Calculated properties

Q: What does PBEsol+SOC give for MnSc2S2Se2 (space group #1)?
A: The net magnetic moment is 0.71 μB/atom.

Q: What does HSE06 give for Dy2CuAu (space group Fm-3m) (+1.5% shear strain between [110] and [001])?
A: The net magnetic moment is 2.58 μB/atom.

Task: estimate the r2SCAN result for intermetallic MnRu3Ga2 (space group #164).
Answer: net magnetic moment 0.40 μB/atom

Q: What does PBEsol give for intermetallic Rh2NiCu4 (space group #139)?
A: The net magnetic moment is 0.07 μB/atom.

Q: What does r2SCAN give for CrMn2Ni (space group P4/mmm) (remark: doubtful)?
A: The net magnetic moment is 1.35 μB/atom.

Q: What does TPSS give for HfMnGe (hafnium manganese germanide) (space group #189)?
A: The net magnetic moment is 0.86 μB/atom.

Q: What does optB88-vdW give for NiCoS2 (space group P-4m2) (+1% uniaxial strain along [100])?
A: The net magnetic moment is 0.00 μB/atom.

Task: estimate the PBEsol result for NiGa2Se4 (nickel gallium selenide) (space group #82).
Answer: net magnetic moment 0.21 μB/atom